First-principles data

Task: estimate the LDA result for PtNi3GeSi3 (Pm) (+4.5% shear strain between [010] and [100]).
Answer: average DOS within approximately ±0.2 eV of the Fermi level 0.299 states/eV per atom, E(ε) − E(0) 9.340 meV atom⁻¹ and shear stress component 5.203 GPa

Task: estimate the LDA result for hexagonal CoCu (P-6m2).
Answer: average DOS within approximately ±0.2 eV of the Fermi level 1.032 states/eV per atom, ⟨vF⟩ 3.151 10⁵ m/s, spin polarization near the Fermi level -67.91 % and largest local spin magnetic moment μ_spin 1.546 Bohr magnetons

Q: What does LDA give for trigonal In2GaSeS3 (P3m1)?
A: The average DOS within approximately ±0.2 eV of the Fermi level is 0.411 states/eV per atom.

Q: What does PBEsol give for tetragonal TiNiSi2 (P4/mmm)?
A: The average DOS within approximately ±0.2 eV of the Fermi level is 0.477 states/eV per atom.